First-principles data

PtS2, Al substituting for Pt in a sheet, 25% Al by HSE (remark: doubtful) -> total spin magnetic moment of the cell 0.996 μB
GaAlO3 [Cm], neutral Ga vacancy (6-fold site), 30-atom cell by GGA-PBE -> total spin magnetic moment of the cell 2.999 μB, max. atomic spin moment ms 0.418 μB
wurtzite MgTe, P at the Te position, 5.56% P doping, -0.75% biaxial strain in the (0001) plane by GGA-PBE (remark: doubtful) -> total spin magnetic moment of the cell 0.232 μB, max. atomic spin moment ms 0.038 μB
MgZn3O4 [Cm], N at the O position (site 1 of 4), biaxial ε∥ = -2.4% on (11-20), doping level 1/16 by GGA-PBEsol -> total spin magnetic moment of the cell 1 μB, max. atomic spin moment ms 0.460 μB
BaSrTi2O6 [Cm], Fe at the Ti position (site 1 of 2), 1 out of 6 by GGA-PBEsol -> total spin magnetic moment of the cell 2 μB, max. atomic spin moment ms 1.658 μB
Sc2O2S [P6_3/mmc], Sn at the Sc position, 1 out of 12 by GGA-PBEsol (remark: doubtful) -> total spin magnetic moment of the cell 0.095 μB, max. atomic spin moment ms 0.030 μB
Cu2InAlS4 [I-4], Co substituting for Cu (site 1 of 2), 1 in 8 by GGA-PBE -> total spin magnetic moment of the cell 2.074 μB, max. atomic spin moment ms 1.708 μB
Ga3Al3PAs5 [P3m1], Si at the As position (site 5 of 5), 1 out of 20 by LDA (remark: doubtful) -> total spin magnetic moment of the cell 0.383 μB, max. atomic spin moment ms 0.034 μB
paraelectric SbSI, Te at the I position, 1 out of 8 by r2SCAN+D3(BJ) -> total spin magnetic moment of the cell 0.999 μB, max. atomic spin moment ms 0.430 μB
Na3NO3 [I4cm], F at the O position (2-fold site), dopant: F, 8.33% by GGA-PBEsol -> total spin magnetic moment of the cell 1 μB, max. atomic spin moment ms 0.461 μB
In2SeS [P-6m2], Si substituting for In (next to 1 In and 3 Se), under +0.8% of biaxial strain in the (0001) plane, 6.25% Si by PBE+D3(BJ) (remark: doubtful) -> total spin magnetic moment of the cell 0.308 μB, max. atomic spin moment ms 0.028 μB
In2AlPAs2 [Cm], neutral missing In atom, cell size N_atoms = 30 by r²SCAN (remark: doubtful: the moment doesn't fit the electron count, so bands are partly filled on this k-mesh) -> total spin magnetic moment of the cell 1.685 μB, max. atomic spin moment ms 0.314 μB